r²SCAN-D4/SMD//B3LYP-D4 gives the aqueous cleavage of the Ge-Si bond of Ge(SiH3)(OH)2-SiH3 (a cluster model of SiGe) by HO2⁻ (keeping its O-O bond) (3 further explicit waters, etchant at 1 mol/L, associative path) (remark: this method missed its lab check; the change with temperature is unreliable; ωB97M-V's barriers for Ge and SiGe are far above those from measured etch rates) a log10 of the pseudo-first-order Eyring rate constant per bond in s⁻¹ at 80 °C and 1 mol/L etchant of 0.3. ωB97M-V//ωB97X-D3(BJ) predicts that gaseous NHF⁻ (triplet, in loosely held pieces, anion of: fluorohydridonitrogen) has a ΔE_elec(singlet − triplet) of 0.27 eV.